Formula, Space group, Method, N(E) within ~0.2 eV of EF [states/eV per atom], Hill shear modulus [GPa], Young's modulus (Voigt–Reuss–Hill average) [GPa], Single-crystal elastic constant C11 [GPa], Single-crystal elastic constant C12 [GPa], Single-crystal elastic constant C13 [GPa]
MgNi2In4, R-3m, DFT-PBEsol, 0.467, 28.92, 75.98, 110.6, 50.60, 47.04